DFT results

Q: What does r2SCAN meta-GGA give for ordered W₀.₁₈₇₅Mo₀.₈₁₂₅ (Amm2)?
A: The avg. Im ε_inter for λ from 800 to 2500 nm is 19.

Task: estimate the r2SCAN+U result for Rb₂LaPuO₆ (Fm-3m).
Answer: energy above the ground-state hull 2 meV per atom and ρ_calc 6.31 g/cm^3

Task: estimate the r2SCAN meta-GGA result for ZnIn₂Sn (P4/mmm).
Answer: imaginary part of the interband dielectric function at 3 eV 4.2 and imaginary part of the interband dielectric function at 5 eV 0.86

Q: What does r2SCAN meta-GGA give for Y₃Ni₂Rh₄ (P-1)?
A: The average Y Bader charge is 1.60 e, the average Ni Bader charge is -0.44 e and the average Rh Bader charge is -0.98 e.

Task: estimate the r2SCAN+rVV10 result for C₁₂H₉NO₄ (P-1).
Answer: me* at 2° from b 3.1 m0 and effective mass of electrons at an angle of 9° to the normal of the (100) plane 43 m0

Task: estimate the r2SCAN meta-GGA result for TaNbNiP (P2₁/m).
Answer: Vzz at the Ta nucleus -10.5 ×10²¹ V/m², asymmetry parameter of the electric field gradient at Ta 0.23, magnitude of the Ta quadrupole coupling constant 807 MHz, max. NQR freq. (Ta) 172 MHz, Vzz at the Nb nucleus -1.53 ×10²¹ V/m² and asymmetry parameter of the electric field gradient at Nb 0.83

Q: What does r2SCAN meta-GGA give for KYbMo₂O₈ (Pbcn)?
A: The electron effective mass m* is 15.00 m0.

Task: estimate the r2SCAN meta-GGA result for FeIr₂ (Cmcm).
Answer: Fe-site μ_spin magnitude (incl. SOC) 3.10 μB